Calculated properties

Compound	Space group	Case	Theory	Remark	Result
hexagonal YZn5	P6/mmm	r²SCAN geometry	HSE06	-	ρ₀λ product along a (constant mean free path approximation) 14.6 ×10⁻¹⁶ Ω m²; resistivity–mean free path product for transport along c, constant-λ approximation 13.2 ×10⁻¹⁶ Ω m²; ratio λ/⟨σ⟩ of mean free path to direction-averaged conductivity (constant λ) 14.1 ×10⁻¹⁶ Ω m²
clean (111) surface of nickel with adsorbed chlorotrimethylsilane	-	undissociated, 1.20 molecules/nm²	r²SCAN+rVV10	this method missed its lab check	adsorption energy, negative when adsorption is favourable -0.70 eV
SiCl4 on clean TiN(100)	-	undissociated, 0.86 molecules/nm²	r²SCAN+rVV10	at best metastable, as a reacted form is lower in r2SCAN+rVV10	minimum Cl-Ti distance between adsorbate Cl and surface Ti 2.60 Å; minimum Si-N distance between adsorbate Si and surface N 1.71 Å; largest-magnitude change in Si-Cl bond length on adsorption (signed) 0.201 Å
W in place of one Pt atom in the top plane of the Pt(111) surface	-	-	rev-vdW-DF2	-	vertical offset of W above the highest atoms of the clean substrate -0.19 Å; off-site displacement of W 0.19 Å; nearest-neighbor W–Pt distance 2.61 Å; Bader charge of the tungsten atom 1.27 e; largest shift in a host atom's position 0.09 Å
amorphous phase of In-Ga-Zn-O with 2:2:1 cation stoichiometry	-	Ga atom (bonded to 5 O; 3.87 Å from the defect) at interstitial H (charge +1; as a hydroxyl; nearest metals Ga at 2.3 Å, Ga at 2.5 Å, Zn at 2.6 Å, In at 2.7 Å and Zn at 3.2 Å)	LAK on r²SCAN geometries	such values missed their lab check; a learned potential made the glass	⁷¹Ga quadrupolar coupling constant C_Q -20.4 MHz
clean (0001) surface of ruthenium	-	tetrakis(tert-butoxo)hafnium adsorbed on a full inhibitor layer of aniline (bound by aniline → C6H6N* + ½ H2; 1.9 per nm²), 1.57 nm² supercell	r²SCAN+rVV10	not checked against measurements	adsorption energy for molecular (undissociated) adsorption, negative if favourable -1.32 eV
gas-phase dissociative electron attachment e⁻ + isoprene → CH2CHCCH2 + CH3⁻	-	parent molecule: 2-methyl-1,3-butadiene	CCSD(T)//ωB97X-D3(BJ)	not checked against measurements	0 K thermochemical threshold energy 3.86 eV
O-deficient orthorhombic Pca2_1 HfO2 with uncompensated vacancies on 1.56% of the O sites	-	(001) film at +2% biaxial strain, Hf32O63 cell, uniform polarization reversal with oxygen crossing the cation planes, through Pbcm	HSE06 on r²SCAN+rVV10 geometries	-	theoretical energy band gap (at the transition state) 2.9 eV
BN	F-43m	interstitial He at the coherent twin boundary on (111), a rotation twin, charge 0	PBEsol on r²SCAN geometries	not checked against measurements	segregation energy for the most stable site in the planar fault, with negative values meaning binding -0.709 eV
Pca2_1 HfO2 (110) slab in vacuum (6 cation layers)	-	polar axis [001], no adsorbates	r²SCAN+rVV10	not checked against measurements	surface stress f along the 5.04 Å cell axis (f > 0 for tension) -2.81 N/m; surface stress f⊥ (perpendicular to the 5.04 Å cell edge, positive for tension) 0.74 N/m; surface shear stress magnitude along the 5.04 Å cell vector 0.01 N/m
CHNH(ads) → CNH(ads) + H(ads) on Si-terminated tetragonal WSi2(112)	-	-	r²SCAN+rVV10//rev-vdW-DF2	not checked against measurements; the surface itself rearranges	reaction energy with each species adsorbed separately -0.10 eV
pristine (111) facet of Cu	-	ordered monolayer of the phosphonic acid C18H39O3P (R-PO(OH)2 → RPO3H* + ½ H2, R = octadecyl), surface density 3.64 molecules per nm², 1 in each cell	r²SCAN+rVV10 on rev-vdW-DF2 geometries	not checked against measurements	per-molecule reaction energy ΔEr (from the uncoated surface and gaseous reactant, ΔEr < 0 favorable) -3.09 eV; work function Φ of the uncoated substrate 4.95 eV
single gas-phase pair of neutral Al and Au atoms	-	lowest-energy state found, zero impact parameter, as a function of c.m. collision energy	scalar-relativistic Hartree-Fock	not checked against measurements	internuclear separation at closest approach for E = 1 eV 1.863 Å; internuclear separation at closest approach for E = 3 eV 1.760 Å; internuclear separation at closest approach for E = 10 eV 1.552 Å; internuclear separation at closest approach for E = 30 eV 1.317 Å; internuclear separation at closest approach for E = 100 eV 1.049 Å; internuclear separation at closest approach for E = 300 eV 0.806 Å
In-Zn-O in the amorphous phase (In:Zn at. ratio 1:3)	-	O atom (bonded to 1 In and 3 Zn; 2.92 Å from the defect) at an O vacancy holding two H (charge 0; as two H on metals; the missing O was bonded to 3 In and 1 Zn; nearest metals In at 2.1 Å, Zn at 2.1 Å, In at 2.2 Å, In at 2.6 Å and Zn at 2.9 Å)	r²SCAN	not checked against measurements; a learned potential made the glass; with the core hole its sign may differ	initial-state chemical shift of the O 1s binding energy from its mean in the defect-free film -0.45 eV; O 1s binding energy shift without final-state effects, relative to the same atom in the absence of the defect -0.10 eV
gallium nitride	-	cobalt-for-gallium substitution (CoGa), M_tot = 4 μ_B at q = 0, M_tot = 3 μ_B at q = -1	HSE06	-	(0/-) acceptor level above the valence band 1.47 eV; (0/-) acceptor level below the conduction band 1.74 eV
h-BN-like ZnO with 33.3% Ca substitution on the cation sublattice, layers constrained to be planar	-	fully relaxed, single Zn32Ca16O48 SQS	r²SCAN+rVV10	-	Q_Bader(Zn), mean 1.28 e; Q_Bader(Ca), mean 1.52 e; Q_Bader(O), mean -1.36 e
gas-phase dissociative electron attachment e⁻ + TaF5(NCMe) → TaF4(NCMe) + F⁻	-	NCMe: acetonitrile	PBE0-D3(BJ)//ωB97X-D3(BJ)	not checked against measurements	0 K thermochemical threshold energy 2.85 eV
gaseous CoBr	-	name: cobalt monobromide	ωB97M-V without VV10//ωB97X-D3(BJ)	not checked against measurements	static electronic polarizability (αxx + αyy + αzz)/3 8.10 Å³
4H-silicon carbide	-	germanium–vacancy pair moving on the silicon sublattice, path: the lowest for long-range travel within one plane, charge -2	r²SCAN	a rival form or path lies close; the pair may not be bound; the supercell may bias an open shell's anisotropy; not checked against measurements	ΔP_min, lowest principal value of the transition-state elastic dipole tensor less the orientational average of the ground-state one (P > 0 for expansion) -15.0 eV; second-largest eigenvalue of the migration dipole tensor P_sad − ⟨Pgs⟩, ground state averaged over its orientations, positive sign for dilation -2.2 eV; largest eigenvalue of ΔPij = Pij(saddle) − ⟨Pij(ground state)⟩ averaged over orientations (positive for lattice expansion) 13.1 eV
La2Si2O7 (amorphous)	-	reaction Si-O + H2O → Si-OH + H-O of one molecule with one Si-O bond, attack at Si with 4 O nearest neighbors, breaking a typical 1.64 Å bond to O, which has 1 Si and 2 La neighbors and bond angles of 95° and 118° with that bond	r²SCAN+rVV10	barely checked against measurements; a learned potential made the glass; other bonds change too; probably about 0.2 eV too low, to judge by coupled cluster on molecules; the search is unsure in glasses with a metal; the highest of 3 saddles; includes the molecule's move from another atom, where it may react more easily; a higher saddle may lie on the way	barrier to reaction from the molecule's energetically most favourable state beside the bond 1.49 eV
Si(100)-(2×1), with one NH2 and one H on each dimer, and every NH2 on the same side of the row	-	reaction BuSH → SBu* + H* (by S-H scission, opening one of the surface's Si-Si bonds; BuSH = butanethiol), 1.18 nm² cell, gas at 10 Pa	transition-state theory on HSE06-D3(BJ)//r²SCAN+rVV10	r2SCAN+rVV10 missed its lab check on sticking probabilities; with estimated vibrations	log₁₀ of the net reaction rate per surface site (s⁻¹) at 150 °C, side reactions ignored -15.0; log₁₀ of the net reaction rate per surface site (s⁻¹) at 250 °C, side reactions ignored -12.6; log₁₀ of the net reaction rate per surface site (s⁻¹) at 350 °C, side reactions ignored -10.9; log₁₀ of the net reaction rate per surface site (s⁻¹) at 450 °C, side reactions ignored -9.9
fcc Cu(111) / L10 TiAl(101) junction	-	written bottom/top, 18:7 surface unit cells matched, mismatch strain up to 1%, each crystal twisted by 19° from the previous one (close-packed rows)	r²SCAN + Landauer transport	this method missed its lab check on sharp joins of pure metals; an idealized interface; may not be converged; its magnetic state is unsure	RA product 1.56 fΩ m²; average electron reflection coefficient, incident from the bottom Cu 67.4 %; mean electron reflection probability for incidence from the upper TiAl 46.4 %; area-normalised Landauer conductance, G/A 0.3637 ×10¹⁵ S/m²
a-SiO2 with a surface OH coverage of 4.1 per nm²	-	reaction [C5H13O2Si]* + Mo(PhEt)2 → [C5H13O2Si]Mo(PhEt)* + PhEt (Mo(PhEt)2 = bis(ethylbenzene)molybdenum) at a full inhibitor layer of trimethoxy(propyl)silane (bound by Si(nPr)(OMe)3 + H* → SiC5H13O2* + CH4O; 2.8 per nm²), less one molecule per cell,, 1.45 nm² supercell	optB88-vdW//r²SCAN+rVV10	not checked against measurements; from a constrained structure, not a true saddle; one patch of a glass that a learned potential made; the constraint may raise the top; the slab has a lower form	saddle-point energy relative to the isolated reactants 1.50 eV; transition-state energy relative to the adsorbed state 2.72 eV
hexagonal LuPtAs	P63/mmc	r²SCAN geometry	PBEsol	-	Sharvin conductance per unit area through the (0001) plane 0.374 ×10¹⁵ S/m²; Sharvin conductance per unit area through the (10-10) plane 0.185 ×10¹⁵ S/m²; Sharvin conductance per unit area through the (11-20) plane 0.179 ×10¹⁵ S/m²; Sharvin conductance per unit area through the (10-11) plane 0.217 ×10¹⁵ S/m²
adsorbed OH on a bare β-Mo2N (001) surface	-	undissociated, 0.69 molecules/nm²	rev-vdW-DF2	the surface is metastable, as it has a lower form	minimum O-Mo distance between adsorbate O and surface Mo 1.95 Å
gaseous NiF⁻	-	triplet, anion of: nickel monofluoride	r²SCAN-D4//ωB97X-D3(BJ)	the singlet is spin-contaminated, so the true gap is probably about twice this; a ground state's spin is unsure	singlet–triplet splitting ΔEST (singlet minus triplet, no ZPE) 0.35 eV
the reaction Co(CH2CCH2)(CO)2* → Co(CO)2* + CH2CCH2* on Co(0001)	-	-	optB88-vdW//rev-vdW-DF2	this method puts whole depositions too far uphill; the program warned about an electronic state	reaction energy with each species adsorbed separately 0.15 eV
NH3 adsorbed on Si/Ti-terminated Ti5Si3(0001)	-	surface cell area 1.44 nm²	RPBE//rev-vdW-DF2	not checked against measurements; a forced packing, past saturation; its magnetic state may differ from rev-vdW-DF2's; the program warned about an electronic state	E_ads per adsorbate at 6.9 nm⁻² (average, negative = bound) -0.28 eV
clean (110) surface of molybdenum	-	Mo(CO)6 adsorbed on a full inhibitor layer of methanesulfonic acid (bound by MeSO3H → CH3SO3* + ½ H2; 5.9 per nm²), less one molecule per cell,, 1.54 nm² supercell, gas pressure 10 Pa	transition-state theory on rev-vdW-DF2//r²SCAN+rVV10	not checked against measurements; the reference layer relaxed to a lower form; with estimated vibrations	log10 of the equilibrium fractional coverage by the intact molecule at 250 °C, ignoring reactions -9.6
bare NiAl (110) substrate	-	surface Al atom (bonded to 6 Ni and 2 Al, and to O of the adsorbate; 0.2 Å above the adsorbate-free surface's top heavy atom; one of 2 alike) beside intact adsorbed MoO2Cl2, surface coverage 1.08 nm⁻²	r²SCAN on r²SCAN+rVV10 geometries	-	ground-state partial charge on Al from Bader analysis 1.86 e; Bader charge on core-ionised Al, counting the hole's positive charge 0.61 e
amorphous Al2O3 with 7.2 OH per nm²	-	reaction O-H* + AlMe2(OiPr) → O-AlMe2* + iPrOH (AlMe2(OiPr) = isopropoxodimethylaluminium) at a full inhibitor layer of acetylacetone (enol) (bound by Hacac + OH* → C5H7O2* + H2O; 3.6 per nm²), less one molecule per cell,, 1.11 nm² cell, gas at 10 Pa	transition-state theory on optB88-vdW//r²SCAN+rVV10	not checked against measurements; from a constrained structure, not a true saddle; one patch of a glass that a learned potential made; the slab has a lower form; with estimated vibrations	activation energy for reaction out of the adsorbed state from the Arrhenius equation at 250 °C 0.40 eV; common logarithm of the forward reaction rate coefficient (per second, from the adsorbed state) at 250 °C 10.0; log10 of the reaction probability per impingement at T = 250 °C 0.0
AlH(CH3) on Al-terminated theta-phase CuAl2(001) with a preadsorbed copper density of 21.9 × 10¹⁴ atoms/cm²	-	surface cell area 1.46 nm²	RPBE//rev-vdW-DF2	the same calculation in rev-vdW-DF2 missed its lab check on clean surfaces; the surface itself rearranges; a bond is so stretched that an adsorbate may be little more than its pieces; the layer rearranges into a lower form than its reference; an adsorbed state may be short-lived; the layer has a lower arrangement that the search missed; the layer is metastable	E_form (ref. Al(s), CH4(g)) -0.51 eV; shift in adsorption energy vs. the clean surface (positive if weaker) -0.74 eV